| Formula | Space group | System | Theory | Result |
|---|---|---|---|---|
| Bi10Te3 | R-3m | neutral Bi vacancy (site 2 of 5), 52-atom cell | r2SCAN+D3(BJ) | density of electronic states g(E) within roughly 0.4 eV on either side of the Fermi level 0.245 states/eV per atom |
| monoclinic MgCd5S2Se4 | Cm | - | HSE06 | E_f -0.87 eV/atom |